- amorphous InGaZnO4 of low density (5.24 g/cm³), O atom (neighbours Zn at 1.95 Å (which has 3 O), Ga at 1.97 Å (5 O), Zn at 2.02 Å (5 O), In at 2.26 Å (4 O); H at 2.12 Å; 2.12 Å from the defect) at an O vacancy with one H 3.9 Å away (charge 0; as H on metal; the missing O was bonded to 1 In, 2 Ga and 1 Zn; the metals nearest to the vacant site are In at 2.0 Å, Zn at 2.3 Å, Zn at 2.4 Å, In at 2.6 Å and Zn at 3.5 Å): r²SCAN (remark: a learned potential made the glass; it may ionize in a larger cell; this form is never the stable one in HSE06) s-orbital spin population in the atom's PAW sphere 0.008 electrons, np↑ − np↓ within the atomic PAW sphere 0.048 electrons
- amorphous InZnO_x (In/Zn = 5/1), O atom (neighbours In at 2.13 Å (which has 5 O), In at 2.13 Å (6 O), In at 2.17 Å (4 O), Zn at 2.21 Å (5 O); 2.9 Å from the defect) at an O vacancy with one H 2.3 Å away (charge 0; as H on metal; the missing O was bonded to 3 In; the metals nearest to the vacant site are In at 1.9 Å, In at 2.1 Å, In at 2.2 Å, In at 2.9 Å and In at 3.3 Å): r²SCAN (remark: a learned potential made the glass; it may ionize in a larger cell; this form is never the stable one in HSE06) s-orbital spin population in the atom's PAW sphere 0.005 electrons, np↑ − np↓ within the atomic PAW sphere 0.043 electrons
- non-crystalline In–Ga–Zn oxide with [In]:[Ga]:[Zn] = 1:1:4, In atom (neighbours O at 2.10, 2.14, 2.15, 2.16 and 2.36 Å; nearest metal In at 3.23 Å; 3.93 Å from the defect) at an O vacancy with one H 3.6 Å away (charge 0; as H on metal; the missing O was bonded to 2 In and 2 Zn; the metals nearest to the vacant site are In at 1.9 Å, In at 2.2 Å, Zn at 2.3 Å, Zn at 2.5 Å and In at 3.5 Å): LAK on r²SCAN geometries (remark: a learned potential made the glass; it may ionize in a larger cell; this form is never the stable one in HSE06) s-orbital spin population in the atom's PAW sphere 0.001 electrons, np↑ − np↓ within the atomic PAW sphere 0.000 electrons, on-site d spin population (PAW sphere) 0.000 electrons
- amorphous GaZnO_x (Ga/Zn = 1/1), O atom (neighbours Ga at 1.85 Å (which has 4 O), Ga at 1.89 Å (3 O), Ga at 1.97 Å (5 O); 2.77 Å from the defect) at an O vacancy holding one H (charge 0; as H on metal; the missing O was bonded to 3 Ga; nearest metals Ga at 1.6 Å, Ga at 2.0 Å, Ga at 2.1 Å, Zn at 3.2 Å and Zn at 3.3 Å): LAK on r²SCAN geometries (remark: a learned potential made the glass; it may ionize in a larger cell; this form is never the stable one in HSE06) s-orbital spin population in the atom's PAW sphere 0.008 electrons, np↑ − np↓ within the atomic PAW sphere 0.071 electrons
- non-crystalline In–Ga–Zn oxide with [In]:[Ga]:[Zn] = 1:3:6, Zn atom (neighbours O at 1.90 and 1.91 Å; H at 1.63 Å; nearest metal Ga at 2.69 Å; 1.55 Å from the defect) at an O vacancy holding one H (charge 0; as H on metal; the missing O was bonded to 1 Ga and 3 Zn; nearest metals Zn at 1.6 Å, Ga at 1.8 Å, Zn at 2.2 Å, Zn at 2.7 Å and Zn at 3.5 Å): r²SCAN (remark: a learned potential made the glass; this form is never the stable one in HSE06) s-orbital spin population in the atom's PAW sphere 0.022 electrons, np↑ − np↓ within the atomic PAW sphere 0.056 electrons, on-site d spin population (PAW sphere) 0.019 electrons
- amorphous Ga-Zn oxide (Ga:Zn = 5:1), Ga atom (neighbours O at 1.87, 1.88 and 1.91 Å; nearest metal Zn at 2.96 Å; 1.92 Å from the defect) with the most spin in its sphere at an O vacancy holding one H (charge 0; as H on metal; the missing O was bonded to 2 Ga and 2 Zn; nearest metals Zn at 1.8 Å, Ga at 1.9 Å, Ga at 2.0 Å, Zn at 2.2 Å and Ga at 3.3 Å): LAK on r²SCAN geometries (remark: a learned potential made the glass; it may ionize in a larger cell; this form is never the stable one in HSE06) s-orbital spin population in the atom's PAW sphere 0.202 electrons, np↑ − np↓ within the atomic PAW sphere 0.122 electrons, on-site d spin population (PAW sphere) 0.001 electrons
- amorphous GaZnO_x (Ga/Zn = 1/2), O atom (neighbours Ga at 1.83 Å (which has 4 O), Zn at 1.90 Å (3 O), Zn at 2.00 Å (5 O); 2.53 Å from the defect) at an O vacancy (charge +1; the missing O was bonded to 2 Ga and 1 Zn; nearest metals Zn at 1.4 Å, Ga at 2.1 Å, Ga at 2.5 Å, Ga at 2.7 Å and Ga at 3.3 Å): r²SCAN (remark: a learned potential made the glass; this form is never the stable one in HSE06) s-orbital spin population in the atom's PAW sphere 0.008 electrons, np↑ − np↓ within the atomic PAW sphere 0.059 electrons
- amorphous InGaO_x (In/Ga = 2/1), Ga atom (neighbours O at 1.81, 1.89 and 1.90 Å; H at 1.61 Å; nearest metal In at 3.02 Å; 1.61 Å from the defect) at an O vacancy holding one H (charge 0; as H on metal; the missing O was bonded to 2 In and 2 Ga; nearest metals In at 1.8 Å, Ga at 2.1 Å, In at 2.5 Å, Ga at 2.9 Å and In at 3.0 Å): r²SCAN (remark: a learned potential made the glass; it may ionize in a larger cell; this form is never the stable one in HSE06) s-orbital spin population in the atom's PAW sphere 0.017 electrons, np↑ − np↓ within the atomic PAW sphere 0.029 electrons, on-site d spin population (PAW sphere) 0.003 electrons
- amorphous GaZnO_x (Ga/Zn = 1/5), O atom (neighbours Ga at 1.85 Å (which has 3 O), Zn at 1.97 Å (4 O), Zn at 2.02 Å (4 O), Zn at 2.26 Å (5 O); 2.92 Å from the defect) at an O vacancy with one H 3.4 Å away (charge 0; as H on metal; the missing O was bonded to 1 Ga and 3 Zn; the metals nearest to the vacant site are Ga at 1.6 Å, Zn at 1.9 Å, Zn at 2.4 Å, Zn at 2.5 Å and Zn at 3.3 Å): LAK on r²SCAN geometries (remark: a learned potential made the glass; the structure isn't a minimum in HSE06; this form is never the stable one in HSE06) s-orbital spin population in the atom's PAW sphere 0.004 electrons, np↑ − np↓ within the atomic PAW sphere 0.076 electrons
- non-crystalline In–Ga–Zn oxide with [In]:[Ga]:[Zn] = 2:3:1, Zn atom (neighbours O at 1.99, 2.00, 2.04, 2.13 and 2.25 Å; nearest metal Ga at 2.66 Å; 4.32 Å from the defect) at an O vacancy holding one H (charge 0; as H on metal; the missing O was bonded to 1 In, 2 Ga and 1 Zn; nearest metals Ga at 1.8 Å, Ga at 2.2 Å, In at 2.4 Å, Zn at 2.9 Å and Ga at 3.6 Å): r²SCAN (remark: a learned potential made the glass; it may ionize in a larger cell; this form is never the stable one in HSE06) s-orbital spin population in the atom's PAW sphere 0.014 electrons, np↑ − np↓ within the atomic PAW sphere 0.014 electrons, on-site d spin population (PAW sphere) 0.016 electrons
- amorphous InGaO_x (In/Ga = 1/5), O atom (neighbours Ga at 1.85 Å (which has 5 O), Ga at 1.87 Å (5 O), Ga at 1.88 Å (3 O); 5.05 Å from the defect) at an O vacancy holding one H (charge 0; as H on metal; the missing O was bonded to 3 Ga; nearest metals Ga at 2.1 Å, Ga at 2.3 Å, Ga at 2.5 Å, Ga at 3.2 Å and In at 3.4 Å): r²SCAN (remark: a learned potential made the glass; this form is never the stable one in HSE06) s-orbital spin population in the atom's PAW sphere 0.003 electrons, np↑ − np↓ within the atomic PAW sphere 0.051 electrons
- non-crystalline In–Ga–Zn oxide with [In]:[Ga]:[Zn] = 4:1:1, In atom (neighbours O at 2.12, 2.13, 2.14, 2.14 and 2.15 Å; H at 2.07 Å; nearest metal Zn at 2.92 Å; 2.07 Å from the defect) at an O vacancy holding one H (charge 0; as H on metal; the missing O was bonded to 3 In; nearest metals Ga at 2.0 Å, In at 2.3 Å, In at 2.3 Å, In at 2.6 Å and In at 3.7 Å): r²SCAN (remark: a learned potential made the glass; the structure isn't a minimum in HSE06; it may ionize in a larger cell; this form is never the stable one in HSE06) s-orbital spin population in the atom's PAW sphere 0.004 electrons, np↑ − np↓ within the atomic PAW sphere 0.010 electrons, on-site d spin population (PAW sphere) 0.007 electrons